Calculated properties

At the optB88-vdW level, Sc2GaAlN4 [P3m1] shows an electron effective mass m* of 0.30 m₀. According to r2SCAN+D3(BJ), Au$_{2}$SiS$_{3}$ [Cmc2$_{1}$] has an electron effective mass m* of 0.42 m₀. According to PBEsol, Mg$_{2}$Si$_{2}$P$_{2}$SbAs [P1] has an electron effective mass m* of 0.29 m₀. At the SOGGA level, IrInS [Pmn2$_{1}$] shows an electron effective mass m* of 0.48 m₀. At the r2SCAN level, SrCaSb [I4/mmm] (remark: doubtful) shows an electron effective mass m* of 0.68 m₀. According to PBEsol, In2AlP2As [I-4m2] has an electron effective mass m* of 0.08 m₀. At the PBEsol level, K$_{2}$RbTlI$_{4}$ [P2/m] (remark: doubtful) shows an electron effective mass m* of 0.49 m₀. According to AK13, Pb$_{2}$Cd$_{2}$S$_{3}$Se [R-3m] has an electron effective mass m* of 0.25 m₀.